First-principles data

At the ωB97X-D3(BJ) level, gaseous MgCpCl⁻ (doublet, anion of: chloro(cyclopentadienyl)magnesium) shows a Hirshfeld charge on the Mg atom of 0.10 e, a Hirshfeld charge on the cyclopentadienyl ligand of -0.59 e, a Hirshfeld charge on the Cl atom of -0.51 e, a Hirshfeld spin population on the Mg atom of 0.76, a Hirshfeld spin population on the cyclopentadienyl ligand of 0.17 and a Hirshfeld spin population on the Cl atom of 0.07.